Crystal & Space group & Theory & Result \\
\hline
MgLi$_{2}$F$_{4}$ & No. 227 & r²SCAN & mean atomic volume 10 Å³ per atom \\
SnLa$_{3}$SrSe$_{3}$ & No. 221 & r²SCAN+rVV10 & magnetic moment per atom 0.0 μB per atom \\